Q: What does r2SCAN give for Cd3STe2 [P3m1, no. 156]?
A: The mean atomic volume is 31.8 A^3/atom.

Task: estimate the r2SCAN+D4 result for the Ag7In6(10-11) surface [R-3m, no. 166] (film thickness 9.6 Å).
Answer: vacuum work function 4.24 eV

Task: estimate the HSE06 result for a V_Ni⁰ center (11-fold site) in Ni5As2 [C2/c, no. 15] (28-atom supercell).
Answer: D(E) averaged from about 0.4 eV below to about 0.4 eV above E_F 0.386 states/eV per atom

Q: What does PBEsol give for the Ca3Zn4(010) surface [Immm, no. 71] (film thickness 6.6 Å) (remark: doubtful)?
A: The D(E) averaged from about 0.2 eV below to about 0.2 eV above E_F is 0.762 states/eV per atom.

Task: estimate the PBEsol+DMFT result for a Mo_Ti center in Ti4Co7Ge6 [Im-3m, no. 229] (1-in-8 replacement).
Answer: maximum dynamically screened moment of a d shell in the paramagnetic state 0.437 Bohr magnetons and largest instantaneous d-shell magnetic moment 1.829 Bohr magnetons

Task: estimate the HSE06 result for a Fe_In center (site 1 of 3) in In7Te10 [R32, no. 155] (1-in-14 replacement) (remark: doubtful).
Answer: calculated largest energy gap near the Fermi level 0.693 eV and calculated electronic gap between occupied and empty levels 0.602 eV

Task: estimate the PBEsol result for ordered IrIn0.2Al0.8 [P4/mmm, no. 123].
Answer: ΔE_f -0.76 eV/atom

Q: What does MACE-MPA-0 (machine-learned potential) give for the ScHf2NiCu2Al3(010) surface [Amm2, no. 38] (film thickness 11.1 Å)?
A: The E_surf is 2.00 J/m^2.

Task: estimate the r2SCAN result for a V_Se⁰ center (site 4 of 4) in a sheet of ordered Hf0.75Ti0.25Se2 (36-atom cell, chemical potentials of the pure elements).
Answer: energy of formation 3.08 eV

Q: What does HSE06 give for LaPt4Zn2Al [R-3m, no. 166]?
A: The D(E) averaged from about 0.4 eV below to about 0.4 eV above E_F is 0.374 states/eV per atom.

Q: What does LDA+U give for TbAg2Si2 [I4/mmm, no. 139]?
A: The magnetic moment is 1.21 Bohr magnetons per atom.

Q: What does r2SCAN give for a Pd_Ni⁰ center in SrPdNiZn [R3m, no. 160] (32-atom cell, chemical potentials of the pure elements)?
A: The energy of formation is -0.93 eV.

Task: estimate the HSE06@PBE result for a sheet of ordered BiSbTe0.5Se2.5.
Answer: E_vac − E_VBM 5.86 eV

Task: estimate the r2SCAN result for Ti3NiAgAl [I4/mmm, no. 139].
Answer: D(E) averaged from about 0.4 eV below to about 0.4 eV above E_F 0.973 states/eV per atom

Task: estimate the r2SCAN+SOC result for La8AgGa2 [C2/m, no. 12].
Answer: D(E) averaged from about 0.4 eV below to about 0.4 eV above E_F 1.049 states/eV per atom

Task: estimate the PBEsol result for TiBi4 [P4/mcc].
Answer: unit-cell parameter a 6.959 Å, unit cell dimension c 5.811 Å, D_calc 10.43 g/cm3, mean nearest-neighbour distance 2.936 Å and minimum interatomic distance 2.905 Å

Q: What does PET-OMat-S (machine-learned potential) give for the (100) surface of CaLa2ThN4 [I4/mmm] (10.2 Å film)?
A: The E_surf is 0.62 J/m^2.

Q: What does r2SCAN give for a Hg_Ga center (next to 4 As) in Ga3Al3P4As2 [P-4m2, no. 115] (1-in-12 replacement)?
A: The substitution energy is 1.90 eV.

Task: estimate the PBEsol result for the SrVCoP2(100) surface [I-4m2, no. 119] (film thickness 7.6 Å).
Answer: vacuum work function 3.86 eV

Task: estimate the mBEEF result for the (100) surface of BaPd2InAl [P4/nmm] (4.6 Å film) (remark: doubtful).
Answer: D(E) averaged from about 0.2 eV below to about 0.2 eV above E_F 0.509 states/eV per atom

Task: estimate the PBEsol result for an Al_Zn center (site 6 of 8) in ordered ZnS0.625Te0.375 [Cm, no. 8] (doped with 12.5% aluminum).
Answer: calculated largest energy gap near the Fermi level 0.748 eV and calculated electronic gap between occupied and empty levels 0.000 eV

Q: What does vdW-DF3-opt1 give for a neutral N interstitial in Hf2TiGe2 [P4/mbm] (30-atom cell)?
A: The D(E) averaged from about 0.4 eV below to about 0.4 eV above E_F is 0.632 states/eV per atom.

Task: estimate the HSE06 result for a Pb_Si center in B2 RuSi (1-in-16 replacement).
Answer: substitution energy 4.21 eV

Q: What does HSEsol give for the RuInO4(001) surface [P2/c, no. 13] (film thickness 5.2 Å) (remark: not the ground state; doubtful: it includes the strain energy of another functional's geometry)?
A: The E_surf is 1.41 J/m^2.